Computed values

| compound | system | functional | remark | binding energy (positive if bound) relative to 4 separate atoms of interstitial H 8.3 Å into the Si0.75Ge0.25 (Fermi level at the CBM of Si0.75Ge0.25) [eV] |
|---|---|---|---|---|
| Si vacancy with 4 extra H atoms near the SiO2/strained-Si0.75Ge0.25(001) interface, strained to Si | depth in Si0.75Ge0.25 = 3.5 Å, relative to interface 1 | r2SCAN | one site in one model; a nearby site is lower; a lower state of another sort isn't counted; not checked against measurements | 7.22 |